DFT results

crystal	symmetry	case	functional	result
tetragonal GaPd2Mn	I4/mmm	-	DFT-r2SCAN	density of states within about 0.4 eV of the Fermi level 0.396 states/eV per atom; spin polarisation near the Fermi level -19.19 %; largest spin moment on one atom 4.132 μB
MnFe2Pt2Ni5	C2/m	Mo substituting for Fe, 1 in 6	optPBE-vdW	density of states within about 0.4 eV of the Fermi level 1.068 states/eV per atom; spin polarisation near the Fermi level -21.37 %; net spin moment of the cell 30.77 μB; largest spin moment on one atom 3.104 μB
tetragonal AlAg5	P4/mmm	neutral native Al interstitial, calculated in a cell of 24 atoms	DFT-r2SCAN	density of states within about 0.4 eV of the Fermi level 0.231 states/eV per atom
rhombohedral Hf4MgSe8	R-3m	Zr atom occupying a Hf lattice site (site 1 of 2), site fraction 1/8	optPBE-vdW	density of states within about 0.4 eV of the Fermi level 0.349 states/eV per atom